Simulation summary

CH3CH(CH3)CH3(ads) → CH3C(CH3)CH3(ads) + H(ads) on the Ru(10-15) surface
functional: RPBE//rev-vdW-DF2
remark: not checked against measurements
reaction energy (each species adsorbed separately): 0.08 eV

clean β-Ga2O3(010) slab, surface Ga atom (bonded to 3 O, and to N of the adsorbate; 0.1 Å below the adsorbate-free surface's top heavy atom) beside the adsorbed product of the step SiMe3(NMe2) → SiMe3* + NMe2*, surface coverage 0.73 nm⁻²
functional: r²SCAN ΔSCF on r²SCAN+rVV10 geometries
remark: its lab check passed, but had no case like this; the surface is metastable, as it has a lower form; the product may have lower forms
core-level Ga 2p3/2 binding-energy shift (relative to the substrate's own line): -0.26 eV
initial-state part of the Ga 2p3/2 shift (relative to the substrate's own line): -0.13 eV
final-state (screening) part of the Ga 2p3/2 shift (relative to the substrate's own line): -0.13 eV

non-crystalline In-Zn oxide of metal composition In:Zn = 1:1, O atom (bonded to 3 In and 1 Zn; 3.03 Å from the defect) at interstitial H (charge +1; as a hydroxyl; nearest metals Zn at 2.4 Å, In at 2.5 Å, Zn at 2.6 Å, In at 2.7 Å and Zn at 2.7 Å)
functional: DFT-r2SCAN
remark: not checked against measurements; a learned potential made the glass; includes a lasting rearrangement of the glass; without the cell's charged background, about 0.2 eV higher per unit of positive charge; with the core hole its sign may differ
initial-state O 1s binding-energy shift (relative to its element's mean in the defect-free film): 0.20 eV
initial-state O 1s binding-energy shift (relative to the same atom without the defect): -0.11 eV

a shorted capacitor of tetragonal (P4mm) PbZr0.5Ti0.5O3 (001) between NbO2-ended SrNbO3(001) electrodes, 17 cation planes thick, ending in PbO, ordered alloy, cubic perovskite SrNbO3 strained to fit the film, abrupt single-domain model
functional: LDA on r²SCAN+rVV10 geometries
remark: the same calculation in HSE06 missed its lab check; sensitive to spin; carriers spilled into the film in r2SCAN+rVV10, so barriers and fields reflect a pinned band edge, not the interface
electron barrier (interface that the polarization points away from): 0.09 eV
electron barrier (interface that the polarization points toward): -0.38 eV
hole barrier (interface that the polarization points away from): 2.26 eV
hole barrier (interface that the polarization points toward): 2.73 eV

β-WB (Cmcm), averaged over orientations, single crystal with fully diffuse surfaces
functional: r²SCAN+SOC + a Boltzmann size-effect model
remark: not checked against measurements; its bulk resistivity comes from a calculation that missed its lab check
thin-film resistivity at 295 K (5 nm thick): 22.7 μΩ cm
thin-film resistivity at 295 K (10 nm thick): 18.8 μΩ cm
thin-film resistivity at 295 K (20 nm thick): 16.7 μΩ cm
thin-film resistivity at 295 K (50 nm thick): 15.6 μΩ cm

amorphous In-Ga-Zn oxide (In:Ga:Zn = 4:1:1), O atom (neighbours In at 2.06 Å (which has 6 O), In at 2.07 Å (5 O), In at 2.18 Å (6 O)), defect-free, quenched sample 1, 1 eV broadening, energy scale calibrated to ZnO's measured peak
functional: r²SCAN with a full core hole
remark: not checked against measurements; a learned potential made the glass
peak cross-section of the O K-edge absorption (1st of 3 peaks): 1.00 Mb
peak cross-section of the O K-edge absorption (2nd of 3 peaks): 0.71 Mb
peak cross-section of the O K-edge absorption (3rd of 3 peaks): 0.53 Mb

Cl substituting for Si at the coherent interface of C54 TiSi2(001) with O-terminated α-quartz SiO2(0001), substituting on the most open Si site, one solute atom per 0.59 nm², matched at 1:1 surface cells, rotated by 0.1°, SiO2 strained by -2.9% and -3.4%, with a the shortest axis and c the longest
functional: DFT-r2SCAN
remark: not checked against measurements; an idealized interface, with no sites tried inside the SiO2
segregation energy from a substitutional site in bulk TiSi2 (negative if bound): -2.13 eV

Si(100)-(2×1), with one NH2 and one H on each dimer, and every NH2 on the same side of the row, reaction C4H9S* → C4H8 + SH* at a full inhibitor layer of butanethiol (bound by BuSH + NH2* → C4H9S* + NH3; 3.4 per nm²), 1.18 nm² cell
functional: HSE06-D3(BJ)//r²SCAN+rVV10
remark: r2SCAN+rVV10 missed its lab check on layers' densities and losses
activation barrier: 2.76 eV
reaction energy (to the adsorbed products): 0.90 eV
reaction energy (to the separated products): 1.38 eV
desorption energy of the gaseous product: 0.48 eV